Task: estimate the r²SCAN result for an O atom (bonded to 1 In, 2 Ga and 1 Zn; 3.84 Å from the defect) at an O vacancy holding two H (charge +2; as one H on metal and a hydroxyl; the missing O was bonded to 3 Zn; nearest metals Zn at 1.8 Å, Zn at 2.2 Å, Zn at 2.5 Å, Zn at 3.2 Å and In at 3.7 Å) in a-InGaZnO4 (cooling rate 270 K/ps) (remark: not checked against measurements; a learned potential made the glass; without the cell's charged background, about 0.2 eV higher per unit of positive charge; with the core hole its sign may differ).
Answer: initial-state O 1s binding-energy shift (relative to its element's mean in the defect-free film) 0.19 eV and initial-state O 1s binding-energy shift (relative to the same atom without the defect) 0.05 eV

Task: estimate the r²SCAN result for an O atom (bonded to 4 Zn; 3.99 Å from the defect) at interstitial H (charge +1; as a hydroxyl; nearest metals Zn at 2.3 Å, Zn at 2.3 Å, Zn at 2.5 Å, Zn at 2.5 Å and In at 2.6 Å) in a-InZnO (In:Zn = 1:3) (remark: not checked against measurements; a learned potential made the glass; without the cell's charged background, about 0.2 eV higher per unit of positive charge; with the core hole its sign may differ).
Answer: initial-state O 1s binding-energy shift (relative to its element's mean in the defect-free film) -0.28 eV and initial-state O 1s binding-energy shift (relative to the same atom without the defect) -0.01 eV

Task: estimate the r²SCAN result for an O atom (bonded to 2 Ga and 2 Zn; 3.79 Å from the defect) at an O vacancy (charge +2; the missing O was bonded to 2 In and 2 Zn; nearest metals Zn at 2.2 Å, Zn at 2.4 Å, In at 2.5 Å, In at 2.7 Å and Ga at 2.9 Å) in In-Ga-Zn oxide (amorphous, 2:1:1 metal atomic ratio) (remark: not checked against measurements; a learned potential made the glass; includes a lasting rearrangement of the glass; without the cell's charged background, about 0.2 eV higher per unit of positive charge; with the core hole its sign may differ).
Answer: initial-state O 1s binding-energy shift (relative to its element's mean in the defect-free film) 0.64 eV and initial-state O 1s binding-energy shift (relative to the same atom without the defect) 0.25 eV